- monoclinic Ti3CN2 (space group C2/m, No. 12), -1% biaxial strain in the (001) plane: GFN1-xTB (tight binding) average volume per atom 9.3 Å3/atom
- rhombohedral Cd6Mg2S3Se5 (space group R3m, No. 160): PET-OMAD-S (machine-learned potential) formation enthalpy -0.70 eV atom⁻¹
- monoclinic TaW2SiGe5 (space group Cm, No. 8): GGA-PBEsol mean distance between the tantalum site and the 10 closest atoms 2.711 Å
- zinc-blende germanium carbide: GGA-PBE theoretical VBM–CBM gap 1.64 eV